Simulation summary

According to DFT (PBEsol), a neutral Ir-site vacancy (site 3 of 4) in Ir9 Sc2 Zr1 (No. 123) (24 atoms per supercell, pure elements as reference) has a formation energy of 2.6 eV.
According to TM, a neutral Ga-on-Si antisite (site 2 of 3) in Sr2Pt3GaSi4 (P-4m2) (30-atom cell, from the pure elements) (remark: doubtful: it includes the strain energy of another functional's geometry) has a formation energy of 0.2 eV.
According to MACE-MPA-0 (machine-learned potential), a neutral Ca-site vacancy (3-fold site) in Ag2 Ca4 Sr1 (No. 11) (28 atoms per supercell, pure elements as reference) has a formation energy of 1.2 eV.
At the r²SCAN+rVV10 level, a neutral Cd-site vacancy in Al6 Cd4 O12 Te1 (No. 217) (46 atoms per supercell, pure elements as reference) (remark: doubtful) shows a formation energy of 6.1 eV.
According to PET-OMat-S (machine-learned potential), a neutral Ga-site vacancy in Co4 Ga2 Mn1 V1 (No. 166) (32 atoms per supercell, pure elements as reference) has a formation energy of 2.9 eV.
According to DFT-LDA, a neutral Ga-site vacancy in Al1 Ga1 Hg1 S3 Se1 (No. 1) (35 atoms per supercell, pure elements as reference) (remark: doubtful: it includes the strain energy of another functional's geometry) has a formation energy of 4.6 eV.
At the OFR2 level, a neutral Pt antisite on the Zn site (8-fold site) in Mg5 Pt1 Zn4 (No. 123) (40 atoms per supercell, pure elements as reference) (remark: doubtful: it includes the strain energy of another functional's geometry) shows a formation energy of -1.7 eV.
At the MACE-MPA-0 (machine-learned potential) level, a neutral Sc-site vacancy (site 5 of 5) in Hf1 Mg1 Sc14 (No. 123) (32 atoms per supercell, pure elements as reference) shows a formation energy of 1.7 eV.